First-principles data

Formula & Space group & Case & Theory & Result \\
\hline
1T-PdS2 & P-3m1 & (0001) surface & RPBE & adsorption energy of O by RPBE 1.592 eV; adsorption energy of OOH by RPBE 4.99 eV; adsorption energy of O less that of OOH by RPBE -3.40 eV \\
HfGe2 & Cmcm & (021) surface & RPBE & adsorption energy of O by RPBE -0.91 eV \\